Relaxed structures from a DFT study of randomly placed Rh atoms on Ir sites in Ir (Fm-3m); 5.8 per 100 lattice sites

They can include metastable forms, forms that only their symmetry keeps from distorting, and reference structures, such as a clean host or a free molecule. Many lattices were held, and may come from another functional. Learned potentials proposed many of the starting structures, and made any amorphous part.

A periodic cell (196 Ir and 12 Rh atoms), relaxed in PBEsol with the lattice free:
208
Lattice="3.8357 -9.5764 9.5757 3.8314 -7.6642 -11.4919 13.4102 5.7434 0.0033" pbc="T T T"
Ir 17.237 -1.921 -11.487
Ir 5.75 -7.666 -9.578
Ir 7.661 -5.742 -9.573
Ir 11.493 -5.75 -9.575
Ir 9.582 -3.838 -9.575
Ir 13.411 -3.834 -9.571
Ir 17.24 -3.834 -9.573
Ir 15.323 -1.916 -9.574
Ir 5.752 -9.582 -7.658
Ir 9.58 -9.581 -7.658
Ir 3.833 -7.661 -7.661
Ir 7.667 -7.658 -7.659
Ir 11.493 -7.671 -7.66
Ir 5.749 -5.751 -7.656
Ir 17.241 -5.753 -7.657
Ir 9.58 -5.742 -7.66
Ir 13.407 -5.747 -7.659
Rh 7.663 -3.837 -7.66
Ir 11.488 -3.835 -7.661
Ir 15.33 -3.831 -7.655
Ir 13.401 -1.919 -7.664
Ir 15.326 -0.004 -7.654
Ir 5.752 -11.495 -5.746
Ir 9.589 -11.49 -5.745
Ir 7.667 -9.58 -5.745
Ir 11.497 -9.58 -5.744
Ir 5.753 -7.666 -5.749
Rh 9.584 -7.667 -5.746
Ir 13.407 -7.671 -5.748
Ir 17.244 -7.669 -5.742
Ir 11.496 -5.751 -5.743
Ir 3.833 -5.749 -5.747
Ir 7.664 -5.748 -5.743
Ir 15.327 -5.749 -5.741
Ir 5.751 -3.835 -5.746
Ir 9.578 -3.841 -5.744
Ir 13.408 -3.836 -5.744
Ir 17.244 -3.835 -5.742
Ir 7.665 -1.917 -5.746
Ir 11.491 -1.917 -5.745
Ir 15.324 -1.922 -5.742
Ir 13.41 -0.004 -5.744
Ir 15.325 1.91 -5.745
Ir 9.582 -13.412 -3.83
Ir 7.67 -11.494 -3.83
Ir 11.498 -11.496 -3.829
Ir 15.326 -11.494 -3.825
Rh 5.749 -9.578 -3.833
Ir 9.574 -9.58 -3.83
Ir 13.414 -9.581 -3.829
Ir 17.245 -9.581 -3.83
Ir 3.833 -7.663 -3.831
Ir 7.665 -7.66 -3.833
Ir 11.498 -7.672 -3.826
Ir 15.33 -7.664 -3.823
Ir 19.16 -7.659 -3.824
Ir 5.74 -5.753 -3.828
Ir 13.412 -5.751 -3.828
Ir 17.244 -5.75 -3.828
Ir 9.579 -5.747 -3.831
Ir 3.833 -3.832 -3.834
Ir 7.663 -3.834 -3.837
Ir 11.493 -3.833 -3.833
Ir 15.333 -3.828 -3.823
Ir 5.748 -1.919 -3.832
Ir 9.579 -1.917 -3.838
Ir 13.408 -1.919 -3.83
Ir 7.661 -0.005 -3.831
Ir 11.501 -0.001 -3.826
Rh 15.328 -0.006 -3.824
Ir 13.411 1.912 -3.828
Ir 9.582 -15.326 -1.915
Ir 7.666 -13.411 -1.913
Ir 11.498 -13.41 -1.907
Ir 15.328 -13.411 -1.912
Ir 5.751 -11.493 -1.916
Ir 9.583 -11.495 -1.918
Ir 13.42 -11.497 -1.912
Rh 17.244 -11.498 -1.915
Ir 7.666 -9.576 -1.915
Ir 11.498 -9.583 -1.915
Ir 15.33 -9.582 -1.914
Ir 19.161 -9.581 -1.913
Ir 5.75 -7.663 -1.919
Ir 9.579 -7.663 -1.923
Ir 13.412 -7.67 -1.916
Ir 17.245 -7.672 -1.913
Ir 11.496 -5.752 -1.915
Ir 3.834 -5.745 -1.915
Ir 7.664 -5.74 -1.915
Ir 15.329 -5.749 -1.914
Ir 1.921 -3.83 -1.915
Ir 5.748 -3.832 -1.914
Ir 9.579 -3.835 -1.916
Ir 13.407 -3.834 -1.915
Ir 17.243 -3.835 -1.913
Ir 3.84 -1.914 -1.915
Rh 7.665 -1.918 -1.916
Ir 11.489 -1.918 -1.914
Ir 15.326 -1.917 -1.913
Ir 5.748 0 -1.913
Ir 9.579 -0.003 -1.912
Ir 13.411 -0.002 -1.913
Ir 11.493 1.913 -1.912
Ir 13.408 3.826 -1.913
Ir 7.668 -15.323 0
Ir 9.584 -13.409 0
Ir 7.674 -11.493 -0.001
Rh 11.5 -11.492 -0.005
Ir 15.323 -11.488 0.003
Ir 5.746 -9.582 -0.006
Ir 9.582 -9.578 0
Ir 13.416 -9.58 0.003
Ir 17.244 -9.581 0.003
Ir 3.835 -7.663 -0.003
Ir 7.666 -7.665 0
Ir 11.503 -7.672 0.001
Rh 15.326 -7.667 -0.002
Ir 19.154 -7.664 0.001
Ir 13.412 -5.751 0
Ir 17.242 -5.751 0.002
Ir 5.742 -5.75 -0.002
Ir 9.583 -5.747 0.001
Ir 3.836 -3.83 0.003
Ir 7.666 -3.833 0.008
Ir 11.498 -3.833 0.003
Ir 15.328 -3.831 -0.001
Ir 1.916 -1.924 -0.002
Ir 5.746 -1.918 0.002
Ir 9.581 -1.921 -0.001
Ir 13.412 -1.918 0
Ir 3.833 0.005 0.002
Ir 7.662 -0.006 0.005
Ir 11.501 -0.003 0.002
Rh 15.326 -0.002 -0.005
Ir 5.749 1.919 0.001
Ir 9.579 1.918 0.004
Ir 13.409 1.915 0.004
Ir 11.496 3.827 0.003
Ir 7.674 -13.409 1.913
Ir 5.751 -11.496 1.918
Ir 9.589 -11.494 1.916
Rh 13.417 -11.493 1.915
Ir 7.669 -9.58 1.915
Ir 11.496 -9.586 1.914
Ir 15.329 -9.581 1.919
Ir 5.751 -7.665 1.915
Ir 9.584 -7.663 1.916
Ir 13.413 -7.671 1.917
Ir 17.242 -7.669 1.916
Ir 11.498 -5.75 1.917
Ir 3.833 -5.747 1.915
Ir 7.666 -5.748 1.912
Ir 15.328 -5.746 1.916
Ir 1.917 -3.831 1.917
Ir 5.75 -3.832 1.917
Ir 9.581 -3.833 1.923
Ir 13.412 -3.833 1.917
Ir 17.245 -3.834 1.917
Ir 3.834 -1.916 1.915
Ir 7.664 -1.917 1.912
Ir 11.494 -1.918 1.916
Ir 15.328 -1.916 1.918
Ir 5.748 0.001 1.923
Ir 9.578 -0.002 1.918
Ir 13.411 -0.001 1.918
Ir 11.495 1.916 1.92
Ir 7.673 -11.495 3.828
Ir 5.749 -9.579 3.834
Ir 9.582 -9.578 3.832
Ir 13.414 -9.576 3.836
Ir 3.836 -7.66 3.829
Ir 7.666 -7.655 3.829
Ir 11.498 -7.666 3.83
Ir 15.329 -7.663 3.825
Ir 17.246 -5.751 3.83
Ir 5.75 -5.747 3.829
Ir 9.582 -5.75 3.831
Ir 13.412 -5.747 3.831
Ir 3.841 -3.831 3.832
Rh 7.668 -3.832 3.83
Ir 11.491 -3.832 3.832
Ir 15.329 -3.832 3.829
Ir 9.579 -1.914 3.831
Ir 13.41 -1.919 3.831
Ir 11.495 -0.003 3.831
Ir 15.328 -0.001 3.829
Ir 5.754 -11.501 5.746
Ir 7.668 -9.576 5.747
Ir 5.752 -7.66 5.746
Ir 9.583 -7.656 5.746
Ir 13.413 -7.661 5.749
Ir 3.833 -5.746 5.747
Ir 7.663 -5.748 5.746
Ir 11.495 -5.746 5.748
Ir 15.331 -5.747 5.746
Rh 9.581 -3.831 5.748
Ir 11.495 -1.916 5.748
Ir 15.329 -1.92 5.748
Ir 13.406 -3.834 5.755
Ir 17.246 -3.832 5.751
Ir 5.751 -9.578 7.661
Ir 3.833 -7.662 7.661
Ir 7.667 -7.658 7.662
Ir 11.499 -7.672 7.663
Ir 9.583 -5.746 7.663
Ir 13.41 -5.75 7.663
Ir 15.327 -3.833 7.664

A periodic cell (196 Ir and 12 Rh atoms), relaxed in PBEsol with the lattice free:
208
Lattice="3.8315 -7.6642 -11.4932 -11.498 3.831 -7.6628 7.6641 11.4936 -3.8291" pbc="T T T"
Ir -1.92 3.826 -21.065
Ir -0.003 5.747 -21.075
Ir -5.75 -1.918 -19.155
Ir -3.838 0.009 -19.159
Ir -1.918 1.913 -19.154
Rh -3.841 3.829 -19.157
Ir -0.009 3.831 -19.155
Ir -1.918 5.747 -19.16
Ir 1.912 5.747 -19.157
Ir -0.004 7.662 -19.155
Ir 5.746 5.742 -19.15
Ir -5.75 0.002 -17.251
Ir -5.749 -3.83 -17.243
Ir -7.665 -1.916 -17.242
Ir -3.837 -1.919 -17.242
Ir -1.919 0.005 -17.24
Ir 1.916 0 -17.237
Ir -3.835 1.912 -17.24
Ir -0.001 1.913 -17.238
Ir 3.84 1.911 -17.238
Rh -1.917 3.83 -17.242
Ir 1.907 3.826 -17.239
Ir 5.746 3.833 -17.238
Ir -3.834 5.75 -17.239
Ir 3.83 5.743 -17.237
Ir -0.004 5.753 -17.241
Ir -1.918 7.654 -17.24
Ir 1.914 7.657 -17.24
Rh -0.004 9.58 -17.241
Ir -3.827 -3.833 -15.326
Rh 0.001 -3.831 -15.324
Ir -5.753 -1.919 -15.325
Ir -1.92 -1.919 -15.326
Ir 1.916 -1.915 -15.323
Ir -7.666 0.001 -15.327
Ir -3.832 -0.003 -15.328
Ir -0.002 -0.009 -15.324
Ir 3.833 -0.004 -15.312
Ir -5.749 1.911 -15.325
Ir -1.919 1.914 -15.323
Ir 1.919 1.913 -15.323
Rh 5.746 1.912 -15.323
Ir -3.836 3.83 -15.333
Ir -0.004 3.829 -15.326
Ir 3.831 3.827 -15.322
Ir 7.666 3.83 -15.324
Ir -1.919 5.746 -15.324
Ir 1.916 5.744 -15.324
Ir 5.75 5.74 -15.321
Ir -3.836 7.66 -15.325
Ir -0.001 7.659 -15.323
Ir 3.833 7.66 -15.325
Ir -1.919 9.579 -15.324
Ir 1.914 9.577 -15.323
Ir 0.007 -5.756 -13.406
Ir -1.917 -3.834 -13.408
Ir 1.923 -3.834 -13.408
Ir -3.844 -1.916 -13.411
Ir 0 -1.921 -13.407
Ir 3.833 -1.925 -13.41
Ir -5.751 0 -13.411
Ir -1.916 -0.002 -13.411
Ir 1.918 -0.005 -13.406
Ir 5.748 -0.008 -13.406
Ir -7.666 1.908 -13.402
Ir -3.838 1.913 -13.407
Ir 0 1.912 -13.41
Ir 3.833 1.914 -13.408
Ir 7.662 1.913 -13.418
Ir -5.756 3.83 -13.411
Ir -1.925 3.83 -13.417
Ir 1.91 3.83 -13.411
Ir 5.746 3.829 -13.407
Ir 9.579 3.828 -13.405
Ir -3.837 5.747 -13.409
Ir -0.002 5.748 -13.41
Ir 3.83 5.746 -13.407
Ir 7.667 5.743 -13.409
Ir -5.752 7.662 -13.405
Ir -1.919 7.662 -13.41
Ir 1.914 7.662 -13.409
Ir 5.746 7.663 -13.407
Ir -3.841 9.579 -13.412
Ir -0.003 9.584 -13.415
Ir -1.92 11.496 -13.408
Ir 1.917 -5.749 -11.49
Ir 0 -3.83 -11.5
Ir 3.829 -3.825 -11.491
Ir -1.918 -1.915 -11.496
Ir 1.917 -1.916 -11.493
Ir 5.749 -1.916 -11.497
Ir -7.665 -0.002 -11.495
Ir -3.832 -0.002 -11.492
Ir 0.006 -0.002 -11.494
Rh 3.838 -0.002 -11.49
Ir -9.583 1.918 -11.492
Ir -5.75 1.914 -11.494
Ir -1.917 1.915 -11.493
Ir 1.919 1.914 -11.496
Ir 5.748 1.913 -11.5
Ir -7.665 3.831 -11.496
Ir -3.834 3.831 -11.493
Ir 0 3.829 -11.495
Ir 3.832 3.824 -11.492
Ir 7.661 3.818 -11.495
Ir -5.75 5.748 -11.49
Ir -1.914 5.743 -11.493
Ir 1.917 5.743 -11.49
Ir 5.748 5.744 -11.495
Ir 9.576 5.744 -11.489
Ir -3.835 7.664 -11.491
Ir -0.004 7.663 -11.492
Ir 3.831 7.661 -11.492
Ir 7.665 7.662 -11.494
Ir -5.749 9.582 -11.494
Ir -1.917 9.578 -11.495
Ir 1.914 9.576 -11.491
Ir -3.836 11.496 -11.49
Ir -0.003 11.493 -11.491
Ir -1.917 13.41 -11.493
Ir 1.916 -3.83 -9.576
Ir -3.837 -1.914 -9.578
Ir -0.002 -1.917 -9.576
Ir 3.833 -1.92 -9.577
Ir -5.751 0 -9.578
Ir -1.916 0 -9.576
Ir 1.916 0 -9.57
Ir 5.755 0 -9.577
Rh -7.668 1.915 -9.583
Ir -3.842 1.917 -9.578
Ir 0 1.913 -9.578
Ir 3.832 1.918 -9.574
Ir -9.583 3.836 -9.583
Ir -5.752 3.833 -9.579
Ir -1.918 3.829 -9.577
Ir 1.913 3.829 -9.571
Ir 5.749 3.828 -9.577
Ir -7.673 5.742 -9.579
Ir -3.835 5.745 -9.578
Ir 0.001 5.746 -9.575
Ir 3.834 5.749 -9.568
Ir 7.669 5.746 -9.575
Ir -5.757 7.664 -9.574
Ir -1.919 7.659 -9.576
Ir 1.913 7.663 -9.576
Ir 5.749 7.662 -9.576
Ir -3.833 9.575 -9.575
Ir 0.001 9.581 -9.577
Ir 3.831 9.576 -9.566
Ir -1.92 11.493 -9.574
Ir 1.916 11.493 -9.576
Ir -0.001 13.408 -9.583
Ir -1.917 -1.916 -7.662
Ir 1.915 -1.915 -7.66
Ir -3.833 -0.002 -7.657
Ir 0.001 0 -7.664
Ir 3.835 -0.003 -7.672
Ir -5.747 1.915 -7.66
Ir -1.918 1.915 -7.661
Ir 1.916 1.916 -7.661
Ir 5.745 1.914 -7.661
Ir -7.664 3.832 -7.664
Ir -3.833 3.829 -7.654
Ir -0.002 3.83 -7.659
Ir 3.831 3.827 -7.661
Ir -5.754 5.748 -7.66
Ir -1.919 5.748 -7.66
Ir 1.915 5.749 -7.658
Ir 5.748 5.748 -7.662
Ir -3.836 7.661 -7.659
Ir -0.001 7.662 -7.661
Ir 3.832 7.663 -7.66
Ir 7.664 7.663 -7.661
Ir -1.916 9.58 -7.661
Ir 1.916 9.576 -7.652
Ir 5.747 9.578 -7.659
Ir 0 11.495 -7.659
Ir 3.832 11.5 -7.66
Ir 1.915 -3.825 -5.746
Ir 0 -1.916 -5.738
Ir -1.904 0 -5.748
Rh 1.921 0.001 -5.747
Ir -3.833 1.912 -5.743
Ir 0.002 1.919 -5.738
Ir 3.831 1.922 -5.739
Ir -5.749 3.829 -5.746
Ir -1.911 3.832 -5.745
Ir 1.917 3.825 -5.737
Ir -3.832 5.744 -5.747
Ir 0.006 5.749 -5.742
Rh 3.831 5.752 -5.748
Ir 1.917 7.66 -5.743
Ir 5.747 7.663 -5.743
Rh 3.836 9.574 -5.749
Ir 7.663 9.583 -5.745
Ir 5.75 11.495 -5.747
Ir -0.002 0.004 -3.83
Ir -1.918 1.916 -3.831
Ir 1.916 1.915 -3.832
Ir -0.007 3.834 -3.83
Ir 3.832 3.834 -3.827
Ir 1.917 5.753 -3.83
Ir 3.831 7.661 -3.82
Ir 5.741 9.578 -3.83
Rh 0 1.913 -1.917
Rh 1.915 3.83 -1.92
Ir 3.832 5.748 -1.922
Ir 0 0.002 0
